DFT results

Task: estimate the r2SCAN+SOC result for a (1 1 0)-oriented cubic La2AuGe surface (space group Fm-3m) (5.3-Å-thick slab) (remark: doubtful).
Answer: electronic density of states near the Fermi level (within about 0.2 eV) 1.058 states/eV per atom

Q: What does DFT-HSE06 give for the (101) surface of Mg2Rh2Zn (space group P4/mbm) (13.2 Å film) (remark: doubtful)?
A: The electronic density of states near the Fermi level (within about 0.2 eV) is 0.257 states/eV per atom.

Q: What does DFT-HSE06 give for a (11-20)-oriented rhombohedral Mg4PtSi2 surface (space group R-3m) (8.8-Å-thick slab)?
A: The electronic density of states near the Fermi level (within about 0.2 eV) is 0.370 states/eV per atom.

Task: estimate the DFT-HSE06 result for a (1 0 0)-oriented monoclinic Ag2Al surface (space group C2/m) (19.8-Å-thick slab).
Answer: electronic density of states near the Fermi level (within about 0.2 eV) 0.263 states/eV per atom

Task: estimate the DFT-PBEsol result for monoclinic Ge2Si5C (space group Cm).
Answer: electronic density of states near the Fermi level (within about 0.2 eV) 0.080 states/eV per atom

Task: estimate the DFT (LDA) result for monoclinic Ca2Cu2Ga (space group C2/c).
Answer: electronic density of states near the Fermi level (within about 0.2 eV) 0.597 states/eV per atom

Task: estimate the DFT-r2SCAN result for a (10-10)-oriented hexagonal ZrPo surface (space group P6_3/mmc) (6.5-Å-thick slab) (remark: doubtful).
Answer: electronic density of states near the Fermi level (within about 0.2 eV) 0.331 states/eV per atom

Q: What does MGGAC give for a thin film exposing the (0001) face of Sc3Zr (ca. 8 Å thick, outermost scandium exchanged for hafnium)?
A: The electronic density of states near the Fermi level (within about 0.2 eV) is 1.861 states/eV per atom.

Q: What does DFT-PBEsol give for a (0 0 1)-oriented orthorhombic TaNbGe surface (space group Pnma) (4.2-Å-thick slab)?
A: The electronic density of states near the Fermi level (within about 0.2 eV) is 0.621 states/eV per atom.

Q: What does DFT-PBEsol give for the (10-10) surface of Zr2CoGa3 (space group P63/mmc) (9.0 Å film)?
A: The electronic density of states near the Fermi level (within about 0.2 eV) is 0.904 states/eV per atom.

Q: What does DFT-PBEsol give for a (11-20)-oriented rhombohedral Ba2PtCu surface (space group R3m) (4.4-Å-thick slab)?
A: The electronic density of states near the Fermi level (within about 0.2 eV) is 0.903 states/eV per atom.

Q: What does DFT-r2SCAN give for a (0 0 1)-oriented monoclinic Au6Ag2Zn3 surface (space group C2/m) (10.3-Å-thick slab)?
A: The electronic density of states near the Fermi level (within about 0.2 eV) is 0.271 states/eV per atom.

Task: estimate the DFT (LDA) result for a (0001)-oriented rhombohedral IrPt3Ni3 surface (space group R-3) (8.6-Å-thick slab).
Answer: electronic density of states near the Fermi level (within about 0.2 eV) 1.825 states/eV per atom, spin polarization ratio near the Fermi energy -25.08 % and maximum atom-resolved spin moment 0.614 μ_B

Q: What does r2SCAN+SOC give for tetragonal YTaAl (space group P4/nmm)?
A: The electronic density of states near the Fermi level (within about 0.2 eV) is 0.634 states/eV per atom.

Task: estimate the MS0 result for a (1 1 0)-oriented tetragonal Ti4MoIr5 surface (space group P4/mmm) (8.1-Å-thick slab).
Answer: electronic density of states near the Fermi level (within about 0.2 eV) 0.773 states/eV per atom

Task: estimate the SOGGA result for monoclinic Pd4CuSn (space group C2/m).
Answer: electronic density of states near the Fermi level (within about 0.2 eV) 0.434 states/eV per atom